| Compound | Space group | Case | Theory | Remark | Electron affinity [eV] |
|---|---|---|---|---|---|
| (100) RbMgMnCl6 surface | C2, monoclinic | 6.5-Å-thick slab | HSE | - | 6.03 |
| PdSeO3 | - | two-dimensional (2D) nanosheet | BLYP | - | 4.13 |
| (010) SrTaF7 surface | P21/m, monoclinic | 3.6-Å-thick slab | HSE | - | 2.14 |
| Rb2TiCl4Br2 | I4/mmm | (100) surface, 14.3 Å film | MS-PBEl | - | 4.50 |
| HfZr2TiS8 | - | sheet | HSE12 | - | 5.15 |
| (11-20) Ba2Ag2AsSb surface | P-6m2, hexagonal | 9.4-Å-thick slab | SG4 | - | 2.84 |
| ScSbSe2Te | Cm, monoclinic | two-dimensional (2D) nanosheet, 1 ML | LDA | doubtful | 4.82 |
| RbCl3 | P-1 | (100) surface, 5.5 Å film | EV93 | - | 3.99 |
| Sr2SeBr2 | R-3m, rhombohedral | two-dimensional (2D) nanosheet, thickness of 2 layers | HSE12 | - | 2.82 |
| Ga3Al2NP4 | - | thin (010)-oriented layer, approximately 8 Å thick, indexed in the unit cell of the ordered structure | GGA-PBEsol | - | 4.14 |
| (010) InGaAs2 surface | Pmc21, orthorhombic | 21.6-Å-thick slab | HSE | - | 4.13 |
| (010) Sr2FeNbO6 surface | P21/c, monoclinic | 11.1-Å-thick slab | HSE | not the ground state | 3.49 |
| (010) ZnInGeAs3 surface | Cm, monoclinic | 6.1-Å-thick slab | r2SCAN+D3(BJ)-ATM | - | 4.72 |
| (100) Ba2CoB2O6 surface | C2/m, monoclinic | 12.5-Å-thick slab | TASK | not the ground state | 1.35 |
| (101) Sr3Al2O6 surface | I4/mmm, tetragonal | 3.7-Å-thick slab | HSE | - | 1.83 |
| (11-20) FrKCl2 surface | R-3m, rhombohedral | 7.0-Å-thick slab | PBEsol+SOC | - | 1.58 |